Simulation summary

formula & case & method & result \\
\hline
aqueous [V(H2PO4)(OH)(H2O)4]⁺ & octahedral, triplet, ligand bound by 1 phosphoryl O, protonated at phosphoryl O ×2; ligand, in any protonation state: phosphate & ωB97M-V/SMD//B3LYP-D4 with no outer waters & intrinsic atomic orbital charge on V 1.46 e; intrinsic atomic orbital charge on the H2PO4 ligand -0.60 e; mean intrinsic atomic orbital charge per water ligand 0.15 e; intrinsic atomic orbital charge on the hydroxide ligand -0.45 e; intrinsic atomic orbital charge on the most positive H 0.445 e; spin population on V 1.99 \\
[VO(H₃SiO₄)₂(H₂O)₃]+ (solvent: water) & distorted octahedral, singlet, ligand bound by 2 O, protonated at O ×6; ligand, in any protonation state: silicate & ωB97M-V/SMD//B3LYP-D4 with no outer waters & intrinsic atomic orbital charge on V 1.50 e; mean intrinsic atomic orbital charge per H3SiO4 ligand -0.30 e; intrinsic atomic orbital charge on the oxo ligand -0.37 e; mean intrinsic atomic orbital charge per water ligand 0.16 e; intrinsic atomic orbital charge on the most positive H 0.453 e \\